We ran r2SCAN+rVV10 with HSE06 band edges on the rhombohedral RbTbSe2(0001)/cubic SrF2(111) interface (remark: 4f levels left out) and found that its valence offset (film less substrate) is 7.29 eV and its conduction offset (film less substrate) is 0.760 eV.

We ran r2SCAN+rVV10 on rhombohedral InSe(0001) deposited on triclinic In4Sn3O12(001) and found that its work of separation is 0.325 J/m², its shortest distance across is 2.84 Å and its interface dipole is -0.389 eV.

When cubic BN(110) with a rhombohedral Sb(0001) overlayer is calculated with r2SCAN+rVV10 with HSE06 band edges (remark: this method failed a lab check: a barrier's change between two metals on one substrate), the electron barrier is 1.84 eV and the hole barrier is 3.95 eV.

We ran r2SCAN+rVV10 with HSE06 band edges on tetragonal AgTaF6(102) with a fcc Pt(111) overlayer (remark: this method failed a lab check: a barrier's change between two metals on one substrate) and found that its electron barrier is 3.90 eV and its hole barrier is 1.30 eV.

When Mo(110) on Ti2N(111) (anti-rutile structure) is calculated with r2SCAN+rVV10, the work of separation is 3.74 J/m², the work of adhesion (at most twice the metal's surface energy) is 3.74 J/m², the contact angle is 83.8 degrees and the spacing is 2.12 Å.

We ran HSE06 with r2SCAN's spin-orbit shift on the SrFI/HfSe3 vdW heterojunction and found that its computed lower sheet's gap is 1.05 eV and its computed upper sheet's gap is 5.42 eV.

When Mn3FeP4 (Pm, monoclinic) is calculated with DFT-r2SCAN, the shear modulus is 123 GPa and the Young's modulus is 280 GPa.

When Pt3Sn(111) bonded to β-gallia-type Ga2O3(100) is calculated with r2SCAN+rVV10, the spacing is 2.46 Å.

When the MoSe2/WSeTe vdW heterojunction is calculated with r2SCAN+rVV10 with HSE06 band edges, the electron barrier from the lower sheet into the upper is -0.571 eV.

When Im-3m V(111) on P-3m1 SnS2(0001) is calculated with r2SCAN+rVV10 (remark: this method failed a lab check: work of separation), the work of separation is 4.52 J/m².

We ran r2SCAN+rVV10 with HSE06 band edges on the rhombohedral RbHoSe2(0001)/cubic CaSe(100) interface (remark: 4f levels left out) and found that its valence offset (film less substrate) is 2.59 eV and its conduction offset (film less substrate) is 2.31 eV.

When Im-3m Ta(100) on I4/mmm OsAl2(001), fit 2 is calculated with r2SCAN+rVV10 (remark: this method failed a lab check: work of separation), the work of separation is 4.59 J/m².

When Os(0001) on Y2SiO5(001) (X2 oxyorthosilicate structure) is calculated with r2SCAN+rVV10 (remark: this method failed a lab check: a work of adhesion's change between two substrates), the work of separation is 1.08 J/m², the work of adhesion (at most twice the metal's surface energy) is 1.08 J/m² and the contact angle is 135 degrees.

When the Ca(OH)2/PbI2 vdW heterojunction is calculated with r2SCAN+rVV10 with HSE06 band edges (remark: this method failed a lab check: barrier for holes), the hole barrier from the lower sheet into the upper is -0.684 eV.

We ran r2SCAN+rVV10 on tetragonal Cu2ZnGeS4(103) deposited on tetragonal CuGaS2(103), coincidence cell 2 and found that its work of separation is 1.68 J/m², its shortest distance across is 2.25 Å and its interface dipole is -0.711 eV.

When cubic Ge(100) deposited on hexagonal CuScO2(11-20) is calculated with r2SCAN+rVV10, the work of separation is 1.01 J/m², the shortest distance across is 1.92 Å and the interface dipole is 1.33 eV.